Simulation summary

## ordered Na0.5Li1.5O in Pn-3m, cubic
rev-vdW-DF2 results
density: 2.09 g/cm³
energy above competing phases: 133 meV/atom

## PtSbY in Pnma, orthorhombic
DFT (r2SCAN) results
density: 10.24 g/cm³
cohesive energy: 5.31 eV/atom
states at Fermi level: 0.246 per eV per atom